{"formula": "Sc-decorated Σ17 [001](530) symmetric tilt GB of bcc-Mo", "case": "areal solute density 1.15 atoms/nm²", "xc": "DFT-PBEsol", "remark": "the same calculation in r2SCAN missed its lab check", "solute segregation energy from its most stable site in bulk Mo to the most favourable segregation site (negative for exothermic segregation) [eV]": -0.39}
{"formula": "polar orthorhombic (Pca21) HfO2 with Ca on 6.25% of the cation sites and W on 6.25% of the cation sites", "case": "stress-free, one quasi-random Hf28Ca2W2O64 cell", "xc": "DFT-r2SCAN", "remark": "not checked against measurements", "tr(ε∞)/3": 4.79}
{"formula": "calcium- and zirconium-codoped wurtzite GaN, with 16.7% and 16.7% of cation sites occupied, respectively", "case": "(0001) film, +2% epitaxial strain, one Ga32Ca8Zr8N48 SQS supercell, single-domain state", "xc": "DFT (LDA)", "remark": "not checked against measurements", "stiffness matrix element C11 [GPa]": 233, "stiffness matrix element C12 [GPa]": 118, "stiffness matrix element C13 [GPa]": 107, "stiffness matrix element C33 [GPa]": 182, "stiffness matrix element C44 [GPa]": 72}
{"formula": "θ-Al2O3", "sg": "C2/m", "case": "Mg–Si defect pair (MgAl–SiAl), lowest-energy configuration for each charge state", "xc": "DD-r2SCAN", "remark": "the pair may not be bound; not checked against measurements", "relaxation volume for q = -2, EF at the VBM [Å3]": 9.3, "charge-state -2 relaxation volume, Fermi level pinned to the conduction band edge [Å3]": -5.1, "gradient of formation energy against tensile biaxial strain, (001) plane, charge -2, p-type limit (EF at VBM) [meV/%]": -98, "dE_f/dε (uniaxial stress ∥ [100], tensile ε > 0, q = -2, EF = E_VBM) [meV/%]": -80}